Calculated properties

Crystal  System  Method  Remark  Result
low-density a-InGaZnO4 model with ρ = 5.53 g·cm⁻³  O atom (bonded to 3 Ga; 3.27 Å from the defect) at interstitial H (charge +1; as a hydroxyl; nearest metals Ga at 2.3 Å, Zn at 2.4 Å, Zn at 2.5 Å, Zn at 2.5 Å and Ga at 2.9 Å)  r2SCAN  such values missed their lab check; a learned potential made the glass; the sign means little, as η is near 1  ¹⁷O quadrupolar coupling constant C_Q 4.75 MHz; electric field gradient asymmetry parameter 0.92
amorphous In-Ga-Zn oxide (In:Ga:Zn = 3:2:1)  O atom (bonded to 3 In at 2.04 to 2.12 Å), defect-free, quenched sample 5  LAK on r²SCAN geometries  such values missed their lab check; a learned potential made the glass  ¹⁷O quadrupolar coupling constant C_Q 4.49 MHz
indium gallium oxide (amorphous, 1 In per 1 Ga)  O atom (bonded to 1 In and 3 Ga; to 1 In and 2 Ga without the defect; 3.01 Å from the defect) at an O vacancy with one H 2.1 Å away (charge -1; as H on metal; the missing O was bonded to 2 In and 1 Ga; the metals nearest to the vacant site are Ga at 1.6 Å, In at 2.0 Å, In at 2.2 Å, In at 3.7 Å and Ga at 3.7 Å)  LAK on r²SCAN geometries  such values missed their lab check; a learned potential made the glass; it may ionize in a larger cell; metals trap two of the electrons, and in HSE06 such forms are almost never as stable as charge +1  ¹⁷O quadrupolar coupling constant C_Q -2.35 MHz
gallium zinc oxide (amorphous, 2 Ga per 1 Zn)  O atom (bonded to 3 Ga; 2.81 Å from the defect) at an O vacancy (charge +2; the missing O was bonded to 2 Ga and 1 Zn; nearest metals Zn at 2.2 Å, Ga at 2.7 Å, Ga at 3.3 Å, Ga at 3.5 Å and Zn at 3.5 Å)  LAK on r²SCAN geometries  such values missed their lab check; a learned potential made the glass  ¹⁷O quadrupolar coupling constant C_Q 5.66 MHz
indium zinc oxide (amorphous, 5 In per 1 Zn)  O atom (bonded to 3 In and 1 Zn; to 4 In without the defect; 3.13 Å from the defect) at an O vacancy holding two H (charge 0; as two H on metals; the missing O was bonded to 3 In; nearest metals In at 1.8 Å, In at 2.2 Å, In at 2.3 Å, In at 3.1 Å and In at 3.3 Å)  LAK on r²SCAN geometries  such values missed their lab check; a learned potential made the glass; includes a lasting rearrangement of the glass  ¹⁷O quadrupolar coupling constant C_Q 1.55 MHz
gallium zinc oxide (amorphous, 1 Ga per 5 Zn)  O atom (bonded to 1 Ga and 2 Zn at 1.81 to 1.99 Å), defect-free, quenched sample 3  r²SCAN with semicore states  such values missed their lab check; a learned potential made the glass  ¹⁷O quadrupolar coupling constant C_Q -4.17 MHz
indium zinc oxide (amorphous, 2 In per 1 Zn)  O atom (bonded to 2 In and 2 Zn at 1.87 to 2.26 Å), defect-free, quenched sample 6  LAK on r²SCAN geometries  such values missed their lab check; a learned potential made the glass  ¹⁷O quadrupolar coupling constant C_Q -2.26 MHz
Ga2O3 in the amorphous phase  O atom (bonded to 3 Ga at 1.79 to 1.97 Å), defect-free, quenched sample 8  r²SCAN with semicore states  such values missed their lab check; a learned potential made the glass  ¹⁷O quadrupolar coupling constant C_Q 3.12 MHz
gallium zinc oxide (amorphous, 5 Ga per 1 Zn)  O atom (bonded to 2 Ga and 1 Zn; 2.85 Å from the defect) at an O vacancy holding two H (charge 0; as two H on metals; the missing O was bonded to 3 Ga; nearest metals Ga at 1.7 Å, Ga at 1.9 Å, Ga at 2.0 Å, Ga at 3.2 Å and Zn at 3.2 Å)  r2SCAN  such values missed their lab check; a learned potential made the glass; includes a lasting rearrangement of the glass; the sign means little, as η is near 1  ¹⁷O quadrupolar coupling constant C_Q -4.28 MHz; electric field gradient asymmetry parameter 1
indium zinc oxide (amorphous, 1 In per 5 Zn)  O atom (bonded to 5 Zn at 1.99 to 2.21 Å), defect-free, quenched sample 4  r²SCAN with semicore states  such values missed their lab check; a learned potential made the glass  ¹⁷O quadrupolar coupling constant C_Q 1.71 MHz
amorphous In-Ga-Zn-O (In:Ga:Zn = 1:4:1)  O atom (bonded to 3 Ga at 1.86 to 2.07 Å), defect-free, quenched sample 5  r²SCAN with semicore states  such values missed their lab check; a learned potential made the glass  ¹⁷O quadrupolar coupling constant C_Q 5.17 MHz
indium gallium oxide (amorphous, 1 In per 5 Ga)  O atom (bonded to 3 Ga at 1.85 to 1.93 Å) (the lower in coupling of 2 such), defect-free, quenched sample 3  r²SCAN with semicore states  such values missed their lab check; a learned potential made the glass  ¹⁷O quadrupolar coupling constant C_Q 6.23 MHz
amorphous In-Ga oxide (In:Ga = 1:2)  O atom (bonded to 2 In and 1 Ga at 1.79 to 2.17 Å) (the lower in coupling of 2 such), defect-free, quenched sample 3  r²SCAN with semicore states  such values missed their lab check; a learned potential made the glass  ¹⁷O quadrupolar coupling constant C_Q -3.69 MHz
amorphous In-Ga-Zn oxide (In:Ga:Zn = 2:1:3)  O atom (bonded to 2 In, 1 Ga and 1 Zn at 1.88 to 2.40 Å), defect-free, quenched sample 7  LAK on r²SCAN geometries  such values missed their lab check; a learned potential made the glass; the sign means little, as η is near 1  ¹⁷O quadrupolar coupling constant C_Q 3.33 MHz
In2O3 in the amorphous phase  O atom (bonded to 4 In at 2.11 to 2.32 Å), defect-free, quenched sample 5  r²SCAN with semicore states  such values missed their lab check; a learned potential made the glass  ¹⁷O quadrupolar coupling constant C_Q 3.05 MHz
amorphous In-Ga-Zn-O (In:Ga:Zn = 10:1:1)  O atom (bonded to 4 In at 2.11 to 2.39 Å), defect-free, quenched sample 5  LAK on r²SCAN geometries  such values missed their lab check; a learned potential made the glass  ¹⁷O quadrupolar coupling constant C_Q 3.83 MHz
amorphous In-Zn oxide (In:Zn = 1:3)  O atom (bonded to 1 In and 3 Zn; 3.07 Å from the defect) at an O vacancy (charge 0; the missing O was bonded to 1 In and 3 Zn; nearest metals Zn at 1.8 Å, Zn at 1.9 Å, In at 2.2 Å, Zn at 2.8 Å and Zn at 3.4 Å)  HSE06 on r²SCAN geometries  such values missed their lab check; a learned potential made the glass  ¹⁷O quadrupolar coupling constant C_Q 2.89 MHz
amorphous In-Ga-Zn-O (In:Ga:Zn = 4:1:1)  O atom (bonded to 2 In and 2 Ga at 1.84 to 2.50 Å), defect-free, quenched sample 6  LAK on r²SCAN geometries  such values missed their lab check; a learned potential made the glass; the sign means little, as η is near 1  ¹⁷O quadrupolar coupling constant C_Q 3.50 MHz
amorphous In-Ga-Zn oxide (In:Ga:Zn = 5:1:3)  O atom (bonded to 1 In, 1 Ga and 2 Zn; 3.41 Å from the defect) at an O vacancy (charge +2; the missing O was bonded to 2 In and 2 Zn; nearest metals Zn at 1.8 Å, Zn at 2.0 Å, In at 2.4 Å, In at 2.4 Å and Ga at 3.1 Å)  LAK on r²SCAN geometries  such values missed their lab check; a learned potential made the glass; includes a lasting rearrangement of the glass  ¹⁷O quadrupolar coupling constant C_Q 1.66 MHz
amorphous In-Ga oxide (In:Ga = 3:1)  O atom (bonded to 2 In and 2 Ga; 3.88 Å from the defect) at two interstitial H from a split H2 (charge 0; as one H on metal and a hydroxyl; the metals nearest to either H are In at 1.9 Å, In at 2.4 Å, Ga at 2.4 Å, In at 2.5 Å and In at 2.9 Å)  HSE06 on r²SCAN geometries  such values missed their lab check; a learned potential made the glass  ¹⁷O quadrupolar coupling constant C_Q 2.60 MHz
amorphous In-Ga-Zn-O (In:Ga:Zn = 2:3:1)  O atom (bonded to 1 In and 2 Ga; 2.79 Å from the defect) at an O vacancy holding two H (charge 0; as two H on metals; the missing O was bonded to 1 In, 2 Ga and 1 Zn; nearest metals Ga at 2.0 Å, Ga at 2.2 Å, In at 2.3 Å, Zn at 2.8 Å and Ga at 3.4 Å)  HSE06 on r²SCAN geometries  such values missed their lab check; a learned potential made the glass  ¹⁷O quadrupolar coupling constant C_Q 6.38 MHz
gallium zinc oxide (amorphous, 1 Ga per 2 Zn)  O atom (bonded to 2 Ga and 1 Zn; 1.85 Å from the defect) at interstitial H (charge +1; as a hydroxyl; nearest metals Zn at 2.4 Å, Zn at 2.5 Å, Ga at 2.6 Å, Zn at 2.7 Å and Ga at 3.4 Å)  r2SCAN  such values missed their lab check; a learned potential made the glass; includes a lasting rearrangement of the glass  ¹⁷O quadrupolar coupling constant C_Q 5.00 MHz; electric field gradient asymmetry parameter 0.45
indium zinc oxide (amorphous, 1 In per 2 Zn)  O atom (bonded to 1 In and 3 Zn; 2.78 Å from the defect) at interstitial H (charge -1; as H on metal; nearest metals In at 1.8 Å, Zn at 1.9 Å, Zn at 2.1 Å, In at 2.9 Å and In at 2.9 Å)  HSE06 on r²SCAN geometries  such values missed their lab check; a learned potential made the glass; usually not the lowest form at this charge  ¹⁷O quadrupolar coupling constant C_Q 4.70 MHz
amorphous In-Ga-Zn-O (In:Ga:Zn = 2:1:1)  O atom (bonded to 1 Ga and 2 Zn; to 2 Ga and 2 Zn without the defect; 2.58 Å from the defect) at an O vacancy (charge +2; the missing O was bonded to 1 In, 2 Ga and 1 Zn; nearest metals In at 1.9 Å, Ga at 2.2 Å, Zn at 2.2 Å, Ga at 2.3 Å and Zn at 2.9 Å)  LAK on r²SCAN geometries  such values missed their lab check; a learned potential made the glass  ¹⁷O quadrupolar coupling constant C_Q 2.73 MHz